Computed values

* Ca₂CoAu₃ (C2/m): PBEsol+DMFT long-time d-shell moment in the paramagnet (maximum over sites) 0.739 Bohr magnetons, largest instantaneous d-shell moment m_inst 1.484 Bohr magnetons, mass enhancement factor 1.716
* CsCrTe₂ (R3m): PBEsol+DMFT long-time d-shell moment in the paramagnet (maximum over sites) 3.396 Bohr magnetons, largest instantaneous d-shell moment m_inst 3.591 Bohr magnetons
* Ruddlesden–Popper Sr₃Ru₂O₇ (I4/mmm): PBEsol+DMFT long-time d-shell moment in the paramagnet (maximum over sites) 1.196 Bohr magnetons, largest instantaneous d-shell moment m_inst 1.835 Bohr magnetons, mass enhancement factor 2.580
* NiGaSe₂ (Pmm2): PBEsol+DMFT long-time d-shell moment in the paramagnet (maximum over sites) 0.891 Bohr magnetons, largest instantaneous d-shell moment m_inst 1.036 Bohr magnetons